Crystal  Space group  System  Theory  Mean Fermi velocity v_F [×10⁵ m/s]
LaSn2  Cmmm, no. 65  geometry optimized at the r²SCAN level, axis convention a < c < b  DFT-PBEsol  6.37
YRuSi  Pnma, no. 62  r²SCAN geometry, b < a < c setting  hybrid DFT (HSE06)  3.38